Calculated properties

amorphous In-Ga-Zn oxide (In:Ga:Zn = 4:1:1), O atom (bonded to 3 In at 2.11 to 2.16 Å), defect-free, quenched sample 5 by LAK on r2SCAN geometries (remark: such values missed their lab check; a learned potential made the glass) -> quadrupole coupling C_Q of ¹⁷O 2.72 MHz
amorphous In-Ga-O with In:Ga = 2:1, O atom (bonded to 3 In and 1 Ga at 2.01 to 2.22 Å), defect-free, quenched sample 8 by LAK on r2SCAN geometries (remark: such values missed their lab check; a learned potential made the glass) -> quadrupole coupling C_Q of ¹⁷O -1.93 MHz
a-In–Ga–Zn–O with cation ratio In:Ga:Zn = 2:3:1, O atom (bonded to 2 Ga; 3.94 Å from the defect) at interstitial H (charge -1; as a hydroxyl; nearest metals Ga at 2.3 Å, Zn at 2.5 Å, Zn at 2.8 Å, Ga at 2.9 Å and In at 2.9 Å) by r2SCAN meta-GGA (remark: such values missed their lab check; a learned potential made the glass; it may ionize in a larger cell; metals trap two of the electrons, and in HSE06 such forms are almost never as stable as charge +1) -> quadrupole coupling C_Q of ¹⁷O 5.23 MHz, field-gradient asymmetry η 0.76
a-In–Ga–Zn–O with cation ratio In:Ga:Zn = 5:1:6, O atom (neighbours Zn at 1.88 Å (which has 3 O), In at 2.06 Å (4 O), In at 2.12 Å (5 O); 2.43 Å from the defect) at an O vacancy (charge +2; the missing O was bonded to 3 In and 1 Ga; nearest metals In at 2.4 Å, In at 2.5 Å, Ga at 2.6 Å, In at 2.8 Å and Zn at 3.4 Å) by r2SCAN meta-GGA (remark: such values missed their lab check; a learned potential made the glass) -> quadrupole coupling C_Q of ¹⁷O 4.41 MHz, field-gradient asymmetry η 0.06
a-In–Ga–Zn–O with cation ratio In:Ga:Zn = 3:1:1, O atom (bonded to 2 In and 1 Ga; 3.23 Å from the defect) at an O vacancy with one H 3.6 Å away (charge -1; as H on metal; the missing O was bonded to 3 In; the metals nearest to the vacant site are Ga at 1.7 Å, In at 1.7 Å, In at 2.3 Å, In at 3.1 Å and In at 3.1 Å) by HSE06 on r2SCAN geometries (remark: such values missed their lab check; a learned potential made the glass; it may ionize in a larger cell; metals trap two of the electrons, and in HSE06 such forms are almost never as stable as charge +1) -> quadrupole coupling C_Q of ¹⁷O 6.15 MHz
a-In–Ga–Zn–O with cation ratio In:Ga:Zn = 1:3:6, O atom (bonded to 1 Ga and 3 Zn; 2.86 Å from the defect) at an O vacancy holding one H (charge -1; as H on metal; the missing O was bonded to 4 Zn; nearest metals Zn at 1.6 Å, Zn at 1.8 Å, Zn at 1.8 Å, Zn at 2.3 Å and Zn at 3.1 Å) by HSE06 on r2SCAN geometries (remark: such values missed their lab check; a learned potential made the glass; metals trap two of the electrons, and in HSE06 such forms are almost never as stable as charge +1) -> quadrupole coupling C_Q of ¹⁷O 2.67 MHz
a-In–Ga–Zn–O with cation ratio In:Ga:Zn = 1:1:4, O atom (bonded to 4 Zn at 1.95 to 2.05 Å), defect-free, quenched sample 6 by LAK on r2SCAN geometries (remark: such values missed their lab check; a learned potential made the glass) -> quadrupole coupling C_Q of ¹⁷O 2.00 MHz
amorphous In-Zn-O with In:Zn = 1:5, O atom (bonded to 2 In and 2 Zn; 3.36 Å from the defect) at interstitial H (charge -1; as a hydroxyl; nearest metals Zn at 2.4 Å, Zn at 2.4 Å, Zn at 2.7 Å, Zn at 2.7 Å and Zn at 3.0 Å) by r2SCAN meta-GGA (remark: such values missed their lab check; a learned potential made the glass; it may ionize in a larger cell; metals trap two of the electrons, and in HSE06 such forms are almost never as stable as charge +1; includes a lasting rearrangement of the glass) -> quadrupole coupling C_Q of ¹⁷O 1.62 MHz, field-gradient asymmetry η 0.65
a-In–Ga–Zn–O with cation ratio In:Ga:Zn = 1:4:1, O atom (bonded to 1 In and 2 Ga at 1.82 to 2.15 Å), defect-free, quenched sample 3 by LAK on r2SCAN geometries (remark: such values missed their lab check; a learned potential made the glass) -> quadrupole coupling C_Q of ¹⁷O 4.38 MHz
a-In–Ga–Zn–O with cation ratio In:Ga:Zn = 2:1:3, O atom (neighbours Ga at 1.84 Å (which has 5 O), Zn at 1.88 Å (4 O), Zn at 1.94 Å (4 O); 2.76 Å from the defect) at an O vacancy holding one H (charge +1; as H on metal; the missing O was bonded to 1 In, 1 Ga and 1 Zn; nearest metals Zn at 1.9 Å, In at 2.2 Å, In at 3.0 Å, Zn at 3.1 Å and Zn at 3.1 Å) by HSE06 on r2SCAN geometries (remark: such values missed their lab check; a learned potential made the glass; includes a lasting rearrangement of the glass) -> quadrupole coupling C_Q of ¹⁷O 2.54 MHz, field-gradient asymmetry η 0.33
a-In–Ga–Zn–O with cation ratio In:Ga:Zn = 1:1:2, O atom (bonded to 1 In, 1 Ga and 1 Zn; to 1 In, 1 Ga and 2 Zn without the defect; 3.46 Å from the defect) at an O vacancy (charge +2; the missing O was bonded to 1 In and 2 Ga; nearest metals Ga at 1.8 Å, In at 2.4 Å, Ga at 2.7 Å, Ga at 3.2 Å and In at 3.6 Å) by LAK on r2SCAN geometries (remark: such values missed their lab check; a learned potential made the glass) -> quadrupole coupling C_Q of ¹⁷O 4.99 MHz
amorphous In-Zn-O with In:Zn = 5:1, O atom (bonded to 4 In; 2.88 Å from the defect) at interstitial H (charge -1; as H on metal; nearest metals In at 1.7 Å, In at 1.8 Å, In at 2.7 Å, Zn at 3.4 Å and Zn at 3.6 Å) by LAK on r2SCAN geometries (remark: such values missed their lab check; a learned potential made the glass; usually not the lowest form at this charge) -> quadrupole coupling C_Q of ¹⁷O 1.83 MHz
amorphous In-Zn-O with In:Zn = 1:3, O atom (bonded to 2 In and 2 Zn; 3.48 Å from the defect) at an O vacancy (charge +2; the missing O was bonded to 1 In and 2 Zn; nearest metals Zn at 2.2 Å, In at 2.2 Å, Zn at 2.2 Å, Zn at 2.5 Å and Zn at 2.8 Å) by HSE06 on r2SCAN geometries (remark: such values missed their lab check; a learned potential made the glass) -> quadrupole coupling C_Q of ¹⁷O 1.84 MHz
amorphous In-Ga-O with In:Ga = 1:2, O atom (bonded to 3 Ga at 1.83 to 1.87 Å), defect-free, quenched sample 7 by LAK on r2SCAN geometries (remark: such values missed their lab check; a learned potential made the glass) -> quadrupole coupling C_Q of ¹⁷O 5.07 MHz
amorphous Ga-Zn-O with Ga:Zn = 1:5, O atom (bonded to 1 Ga and 3 Zn; 2.58 Å from the defect) at an O vacancy holding two H (charge +2; as one H on metal and a hydroxyl; the missing O was bonded to 1 Ga and 3 Zn; nearest metals Ga at 1.8 Å, Zn at 1.9 Å, Zn at 2.5 Å, Ga at 3.2 Å and Zn at 3.2 Å) by LAK on r2SCAN geometries (remark: such values missed their lab check; a learned potential made the glass) -> quadrupole coupling C_Q of ¹⁷O 3.04 MHz
a-In–Ga–Zn–O with cation ratio In:Ga:Zn = 1:2:1, O atom (bonded to 1 In and 2 Ga; 3.04 Å from the defect) at an O vacancy holding one H (charge +1; as H on metal; the missing O was bonded to 2 In and 1 Ga; nearest metals Ga at 1.9 Å, In at 2.3 Å, In at 2.3 Å, Zn at 3.0 Å and In at 3.7 Å) by LAK on r2SCAN geometries (remark: such values missed their lab check; a learned potential made the glass) -> quadrupole coupling C_Q of ¹⁷O 5.42 MHz
a-In–Ga–Zn–O with cation ratio In:Ga:Zn = 1:3:2, O atom (bonded to 2 In, 1 Ga and 1 Zn; 3.46 Å from the defect) at an O vacancy holding one H (charge +1; as H on metal; the missing O was bonded to 2 In and 1 Ga; nearest metals In at 1.9 Å, In at 2.1 Å, Ga at 2.8 Å, Zn at 3.3 Å and Ga at 3.4 Å) by LAK on r2SCAN geometries (remark: such values missed their lab check; a learned potential made the glass) -> quadrupole coupling C_Q of ¹⁷O -2.65 MHz
amorphous In-Ga-O with In:Ga = 3:1, O atom (bonded to 1 In and 2 Ga; 2.49 Å from the defect) at an O vacancy (charge +2; the missing O was bonded to 2 In and 2 Ga; nearest metals Ga at 2.3 Å, In at 2.3 Å, Ga at 2.4 Å, In at 2.6 Å and Ga at 3.4 Å) by HSE06 on r2SCAN geometries (remark: such values missed their lab check; a learned potential made the glass; includes a lasting rearrangement of the glass; the sign means little, as η is near 1) -> quadrupole coupling C_Q of ¹⁷O -4.21 MHz
amorphous Ga-Zn oxide (Ga:Zn = 5:1), O atom (bonded to 3 Ga; 2.55 Å from the defect) at an O vacancy holding one H (charge -1; as H on metal; the missing O was bonded to 3 Ga; nearest metals Ga at 1.8 Å, Ga at 1.8 Å, Ga at 2.5 Å, Ga at 3.4 Å and Ga at 3.7 Å) by HSE06 on r2SCAN geometries (remark: such values missed their lab check; a learned potential made the glass; metals trap two of the electrons) -> quadrupole coupling C_Q of ¹⁷O 5.49 MHz
amorphous Ga-Zn-O with Ga:Zn = 1:1, O atom (bonded to 2 Ga and 1 Zn; 3.16 Å from the defect) at an O vacancy with one H 2.2 Å away (charge -1; as H on metal; the missing O was bonded to 1 Ga and 3 Zn; the metals nearest to the vacant site are Zn at 1.5 Å, Zn at 1.9 Å, Zn at 2.1 Å, Ga at 2.3 Å and Ga at 3.4 Å) by r2SCAN meta-GGA (remark: such values missed their lab check; a learned potential made the glass; the structure isn't a minimum in HSE06; metals trap two of the electrons) -> quadrupole coupling C_Q of ¹⁷O -5.32 MHz, field-gradient asymmetry η 0.77
a-In–Ga–Zn–O with cation ratio In:Ga:Zn = 3:2:1, O atom (bonded to 2 In and 1 Zn; 3.98 Å from the defect) at interstitial H (charge +1; as a hydroxyl; nearest metals Zn at 2.4 Å, Ga at 2.5 Å, Zn at 2.5 Å, In at 2.9 Å and In at 3.1 Å) by r2SCAN meta-GGA (remark: such values missed their lab check; a learned potential made the glass) -> quadrupole coupling C_Q of ¹⁷O 4.34 MHz, field-gradient asymmetry η 0.32
amorphous Ga-Zn oxide (Ga:Zn = 2:1), O atom (bonded to 2 Ga and 1 Zn at 1.83 to 1.98 Å) (the lower in coupling of 2 such), defect-free, quenched sample 8 by LAK on r2SCAN geometries (remark: such values missed their lab check; a learned potential made the glass; the sign means little, as η is near 1) -> quadrupole coupling C_Q of ¹⁷O -5.37 MHz
amorphous In-Ga-O with In:Ga = 1:5, O atom (bonded to 3 Ga; 2.73 Å from the defect) at an O vacancy (charge +2; the missing O was bonded to 3 Ga; nearest metals Ga at 2.2 Å, Ga at 2.3 Å, Ga at 2.3 Å, Ga at 3.4 Å and In at 3.4 Å) by r2SCAN meta-GGA (remark: such values missed their lab check; a learned potential made the glass) -> quadrupole coupling C_Q of ¹⁷O 5.62 MHz, field-gradient asymmetry η 0.44
amorphous Ga2O3, O atom (bonded to 3 Ga; 3.48 Å from the defect) at an O vacancy (charge 0; the missing O was bonded to 3 Ga; nearest metals Ga at 1.4 Å, Ga at 1.5 Å, Ga at 2.8 Å, Ga at 3.2 Å and Ga at 3.3 Å) by HSE06 on r2SCAN geometries (remark: such values missed their lab check; a learned potential made the glass) -> quadrupole coupling C_Q of ¹⁷O 4.52 MHz
a-In–Ga–Zn–O with cation ratio In:Ga:Zn = 2:1:2, O atom (bonded to 3 In; 3.00 Å from the defect) at an O vacancy holding one H (charge +1; as H on metal; the missing O was bonded to 2 In and 1 Ga; nearest metals In at 2.0 Å, Ga at 2.0 Å, In at 2.1 Å, Ga at 3.2 Å and Zn at 3.6 Å) by HSE06 on r2SCAN geometries (remark: such values missed their lab check; a learned potential made the glass; includes a lasting rearrangement of the glass) -> quadrupole coupling C_Q of ¹⁷O 4.22 MHz
amorphous In-Ga-O with In:Ga = 1:1, O atom (bonded to 2 In and 2 Ga; 2.84 Å from the defect) at an O vacancy with one H 3.4 Å away (charge -1; as H on metal; the missing O was bonded to 3 In and 1 Ga; the metals nearest to the vacant site are In at 1.5 Å, In at 2.0 Å, Ga at 2.2 Å, In at 3.3 Å and Ga at 3.6 Å) by LAK on r2SCAN geometries (remark: such values missed their lab check; a learned potential made the glass; metals trap two of the electrons, and in HSE06 such forms are almost never as stable as charge +1) -> quadrupole coupling C_Q of ¹⁷O -2.21 MHz
amorphous In-Zn oxide (In:Zn = 2:1), O atom (bonded to 3 In and 1 Zn; 3.19 Å from the defect) at an O vacancy holding one H (charge -1; as H on metal; the missing O was bonded to 3 In; nearest metals In at 1.7 Å, In at 1.9 Å, In at 2.2 Å, In at 3.3 Å and In at 3.7 Å) by LAK on r2SCAN geometries (remark: such values missed their lab check; a learned potential made the glass; it may ionize in a larger cell; metals trap two of the electrons, and in HSE06 such forms are almost never as stable as charge +1; the sign means little, as η is near 1) -> quadrupole coupling C_Q of ¹⁷O -2.20 MHz
amorphous Ga-Zn-O with Ga:Zn = 1:2, O atom (bonded to 1 Ga and 3 Zn; 3.94 Å from the defect) at an O vacancy (charge 0; the missing O was bonded to 1 Ga and 3 Zn; nearest metals Zn at 1.7 Å, Zn at 1.8 Å, Zn at 1.9 Å, Ga at 3.0 Å and Zn at 3.2 Å) by r2SCAN meta-GGA (remark: such values missed their lab check; a learned potential made the glass; includes a lasting rearrangement of the glass) -> quadrupole coupling C_Q of ¹⁷O -2.78 MHz, field-gradient asymmetry η 0.66
In₂O₃ in the amorphous state, O atom (bonded to 4 In; 2.79 Å from the defect) at an O vacancy holding two H (charge +2; as one H on metal and a hydroxyl; the missing O was bonded to 4 In; nearest metals In at 2.0 Å, In at 2.3 Å, In at 2.4 Å, In at 2.9 Å and In at 4.0 Å) by HSE06 on r2SCAN geometries (remark: such values missed their lab check; a learned potential made the glass) -> quadrupole coupling C_Q of ¹⁷O 5.39 MHz